Calculated properties

[LAK on r2SCAN geometries] amorphous InGaZnO4 generated with a cooling rate of 3 K/ps, In atom (neighbours O at 2.11, 2.12, 2.22, 2.24 and 2.29 Å; nearest metal Zn at 3.00 Å; 4.64 Å from the defect) at an O vacancy (charge +1; the missing O was bonded to 1 In, 1 Ga and 2 Zn; nearest metals Ga at 1.9 Å, Zn at 2.0 Å, Zn at 2.3 Å, In at 2.5 Å and Zn at 3.0 Å) (remark: a learned potential made the glass; this form is never the stable one in HSE06): s-projected atomic spin population (PAW sphere) = 0.006 electrons, p contribution to the atom's net spin in its projector augmented-wave (PAW) sphere = 0.004 electrons, nd↑ − nd↓ in the atom's PAW sphere = 0.001 electrons